According to DFT-LDA, trigonal Ge5Si2C [P3m1] (biaxially strained by -0.5% in the ordered crystal's own (0001) plane) has an electronic density of states near the Fermi level (within about 0.4 eV) of 0.112 states/eV per atom.
At the MACE-MPA-0 (machine-learned potential) level, a (11-20)-oriented rhombohedral Zr2CN surface [R-3m] (thickness t = 6.5 Å) shows an E_surf of 2.76 J m-2.